First-principles data

With WC, we obtain for a neutral N self-interstitial in α-trisilicon tetranitride (Si-rich case, periodic cell with 28 atoms) (remark: doubtful: it includes the strain energy of another functional's geometry) a formation energy E_f of 6.9 eV. Calculations on a neutral Th vacancy defect in ThGeSe (space group No. 139) (30-atom simulation cell, with respect to the elemental phases) with SevenNet-l3i5 (machine-learned potential) yield a formation energy E_f of 3.4 eV. With SCAN, we obtain for a neutral Se vacancy defect (site 2 of 3) in Pd₂TeSe₃ (space group No. 4) (24-atom simulation cell, with respect to the elemental phases) (remark: doubtful: it includes the strain energy of another functional's geometry) a formation energy E_f of 2.0 eV. Calculations on a neutral Mo vacancy defect in TiMoC (space group No. 156) (27-atom simulation cell, with respect to the elemental phases) with PBEsol (remark: doubtful: it includes the strain energy of another functional's geometry) yield a formation energy E_f of 4.4 eV. With PBE, we obtain for a neutral S vacancy in wurtzite CdS (space group P63mc) (36-atom cell, S-rich) a formation energy E_f of 2.6 eV. With PBEsol, we obtain for a neutral Ti vacancy (site 1 of 2) in ZrTi4N5 (space group C2/m) (30-atom cell, from the pure elements) a formation energy E_f of 3.4 eV. Calculations on a neutral Zn vacancy defect in MgZnO₂ (space group No. 160) (28-atom simulation cell, with respect to the elemental phases) with LAK (remark: doubtful: it includes the strain energy of another functional's geometry) yield a formation energy E_f of 6.6 eV. Calculations on a neutral As vacancy defect in In₃As₂Sb (space group No. 119) (30-atom simulation cell, with respect to the elemental phases) with optB88-vdW (remark: doubtful: it includes the strain energy of another functional's geometry) yield a formation energy E_f of 1.9 eV.